Calculated properties

crystal, case, method, remark, result
diamond-cubic Ge, "Cd at a substitutional site, in its lowest form at each charge", HSE06 hybrid DFT, -, "change in formation energy at a hydrostatic volume change of -1.5% (charge -2, Fermi level at the valence band top) 88 meV; change in formation energy at a hydrostatic volume change of +1.5% (charge -2, Fermi level at the valence band top) -88 meV; change in formation energy at -2% biaxial strain in the (001) plane in the most favourable orientation (charge -2, Fermi level at the valence band top) -60 meV; change in formation energy at +2% biaxial strain in the (001) plane in the most favourable orientation (charge -2, Fermi level at the valence band top) -521 meV; change in formation energy at -1% strain under uniaxial stress along [110] in the most favourable orientation (charge -2, Fermi level at the valence band top) -100 meV; change in formation energy at +1% strain under uniaxial stress along [110] in the most favourable orientation (charge -2, Fermi level at the valence band top) -126 meV"
amorphous Ga₂O₃, "O atom (bonded to 3 Ga at 1.87 to 1.92 Å) (the higher in coupling of 2 such), defect-free, quenched sample 8", HSE06 on r2SCAN geometries, such values missed their lab check; a learned potential made the glass, quadrupole coupling C_Q of ¹⁷O 6.73 MHz